Compound  Symmetry  System  Functional  Result
NiAu₂Zn₃  P4/mmm  -  optB88-vdW  density of states within about 0.2 eV of the Fermi level 0.353 states/eV per atom
IrCuAl₂  Cmme  -  MS1  density of states within about 0.2 eV of the Fermi level 0.080 states/eV per atom
Mo (molybdenum)  Ibam  -  r2SCAN+SOC  density of states within about 0.2 eV of the Fermi level 1.015 states/eV per atom
VRuCoSi₃  R3m  at 3 GPa  rev-vdW-DF2  density of states within about 0.2 eV of the Fermi level 0.707 states/eV per atom
MoSi  Cmcm  -  AM05  density of states within about 0.2 eV of the Fermi level 0.483 states/eV per atom; mean Fermi velocity 3.459 10⁵ m/s
Hf3Al2B4  R32  -  BEEF-vdW  density of states within about 0.2 eV of the Fermi level 0.138 states/eV per atom
TiZnSi  Cmcm  -  HSE06 hybrid DFT  density of states within about 0.2 eV of the Fermi level 0.450 states/eV per atom
TiIrCoAl  F4̄3m  at 8 GPa  MS-PBEl  density of states within about 0.2 eV of the Fermi level 0.262 states/eV per atom; mean Fermi velocity 4.637 10⁵ m/s; spin polarisation near the Fermi level 99.99 %; largest spin moment on one atom 1.203 μB
HfTaNiSi₃  Amm2  -  HSE06 hybrid DFT  density of states within about 0.2 eV of the Fermi level 0.312 states/eV per atom; shear modulus (Hill average) 75.93 GPa; Young's modulus (Hill average) 196.2 GPa; Poisson's ratio (Hill average) 0.292; longitudinal speed of sound in a polycrystal 5.316 km/s; transverse speed of sound in a polycrystal 2.883 km/s
HfPtCuZn  F4̄3m  on the lattice of TaPtCuZn  rSCAN  density of states within about 0.2 eV of the Fermi level 0.499 states/eV per atom; mean Fermi velocity 5.142 10⁵ m/s
HfZrPtSe6  P3m1  -  DFT (PBEsol)  density of states within about 0.2 eV of the Fermi level 0.106 states/eV per atom
RhAl (rhodium aluminide)  P4₂/mmc  -  HSE06 hybrid DFT  density of states within about 0.2 eV of the Fermi level 0.349 states/eV per atom
TaGe₂ (tantalum digermanide)  P6₂22  at 5 GPa  HSE06 hybrid DFT  density of states within about 0.2 eV of the Fermi level 0.305 states/eV per atom
Sc₂Ru₃Sn  P3̄m1  -  DFT-LDA  density of states within about 0.2 eV of the Fermi level 0.783 states/eV per atom
PdGa  P2₁3  on the lattice of PdAl  HSE06 hybrid DFT  density of states within about 0.2 eV of the Fermi level 0.204 states/eV per atom
ZrNbAlC  P6̄m2  -  LDA+SOC  density of states within about 0.2 eV of the Fermi level 0.381 states/eV per atom
Fe₇Al₂  P3̄m1  +1.2% biaxial strain in the (0001) plane  HSE12s  density of states within about 0.2 eV of the Fermi level 0.457 states/eV per atom; spin polarisation near the Fermi level -48.84 %; largest spin moment on one atom 3.340 μB; energy relative to the unstrained cell 0.018 meV/atom; mean in-plane stress, positive in tension 0.393 GPa
Ir₅Ni  P4/mmm  -1% biaxial strain in the (110) plane  HSE06 hybrid DFT  density of states within about 0.2 eV of the Fermi level 0.652 states/eV per atom; energy relative to the unstrained cell 5.574 meV/atom; mean in-plane stress, positive in tension -6.931 GPa
yuanjiangite (AuSn)  -  +1% uniaxial strain along [0001]  rev-vdW-DF2  density of states within about 0.2 eV of the Fermi level 0.341 states/eV per atom; mean Fermi velocity 11.48 10⁵ m/s; energy relative to the unstrained cell 0.914 meV/atom; uniaxial stress, positive in tension 1.044 GPa
LaNb₂Ru₃  P4/mmm  +2.4% biaxial strain in the (100) plane, other dimensions held  r2SCAN+SOC  density of states within about 0.2 eV of the Fermi level 0.638 states/eV per atom; energy relative to the unstrained cell 23.96 meV/atom; mean in-plane stress, positive in tension 8.372 GPa
LiAgAl2  P4/mmm  -  SCAN  density of states within about 0.2 eV of the Fermi level 0.297 states/eV per atom; mean Fermi velocity 7.325 10⁵ m/s
ScPdCdZn  F4̄3m  on the lattice of ScPdAuZn  HSE06 hybrid DFT  density of states within about 0.2 eV of the Fermi level 0.461 states/eV per atom; mean Fermi velocity 6.690 10⁵ m/s
Sn4Si3C  P3m1  -  HSE06 hybrid DFT  density of states within about 0.2 eV of the Fermi level 0.070 states/eV per atom
Cu₃WAs₂  P4̄m2  -  DFT-LDA  density of states within about 0.2 eV of the Fermi level 0.300 states/eV per atom